r2SCAN run on rhombohedral Mg2 Sc1 Y1 [No. 166] finished: K0 = 41 GPa
r²SCAN+rVV10 run on orthorhombic Hf1 S4 Sn1 Sr1 [No. 62] finished: K0 = 59 GPa
r²SCAN+rVV10 run on orthorhombic Ni1 O4 Sr3 [No. 62] finished: K0 = 102 GPa
r2SCAN run on orthorhombic Mn8 N9 Ni2 [No. 65] finished: K0 = 202 GPa